Relaxed structures from a DFT study of the gas-phase oxidative addition Ir(CH2CHCH2)(CO)3 + HI → IrH(CH2CHCH2)I(CO)3

They can include metastable forms and fragments. Learned potentials proposed many of the starting structures.

A free molecule (6 C, 6 H, 1 I, 1 Ir and 3 O atoms, singlet), relaxed in ωB97X-D3(BJ):
17
pbc="F F F"
Ir -0.305 -0.483 1.274
C 0.31 0.381 -2.597
H 0.87 -0.045 -3.435
H -0.733 0.664 -2.785
C 0.874 0.564 -1.397
H 1.926 0.266 -1.272
C 0.2 1.107 -0.182
H -0.715 1.647 -0.468
H 0.852 1.81 0.354
C 1.517 -1.153 1.229
O 2.585 -1.528 1.233
C -2.023 0.356 1.599
O -3.011 0.868 1.804
C -0.938 -1.621 -0.113
O -1.317 -2.297 -0.942
H -0.658 -1.598 2.43
I 0.566 1.062 3.266

A free molecule (6 C, 6 H, 1 I, 1 Ir and 3 O atoms, singlet), relaxed in ωB97X-D3(BJ):
17
pbc="F F F"
Ir -0.208 -1.089 -0.577
C -0.23 2.466 1.412
H -0.415 3.519 1.177
H -0.646 2.082 2.351
C 0.479 1.685 0.591
H 0.879 2.108 -0.34
C 0.772 0.236 0.822
H 0.495 -0.049 1.847
H 1.856 0.077 0.704
C 1.184 -2.326 -0.04
O 2.015 -3.011 0.306
C -1.528 0.312 -0.889
O -2.306 1.11 -1.071
C -1.076 -2.341 -1.834
O -1.562 -3.064 -2.557
H -1.087 -1.568 0.668
I 1.379 -0.147 -2.57

A free molecule (6 C, 6 H, 1 I, 1 Ir and 3 O atoms, singlet), relaxed in ωB97X-D3(BJ):
17
pbc="F F F"
Ir 0.336 1.063 0.64
C -0.977 -0.634 0.474
H -1.984 -0.256 0.694
H -0.717 -1.364 1.254
C -0.941 -1.287 -0.871
H -1.463 -0.755 -1.679
C -0.324 -2.437 -1.167
H -0.331 -2.846 -2.181
H 0.2 -3.017 -0.398
C 1.727 -0.227 0.554
O 2.53 -1.03 0.533
C 0.12 1.48 -1.327
O -0.048 1.74 -2.414
C 1.412 2.657 1.135
O 1.999 3.557 1.491
H 0.249 0.73 2.204
I -1.787 2.625 1.059
